Ti6CO2(001) surface in Pnnm, No. 58, 13.3 Å thick layer
functional: HSE06
remark: doubtful: it includes the strain energy of another functional's geometry
surface energy: 2.0 J/m²

Cd5HgS2Se4 in P3, No. 143, Au_Cd (next to 1 S and 3 Se), 1-in-15 replacement
functional: BEEF-vdW
remark: doubtful: the moment doesn't fit the electron count, so bands are partly filled on this k-mesh
net spin moment of the cell: 0.726 μB
largest spin moment on one atom: 0.140 μB

TlHfSe2Cl(010) surface in P2_1/m, No. 11, 11.3 Å thick layer
functional: N12
ionization potential: 5.3 eV

NbCrN in P4/nmm, (110) surface, 10.6 Å film
functional: r²SCAN
density of states within about 0.2 eV of the Fermi level: 0.392 states/eV per atom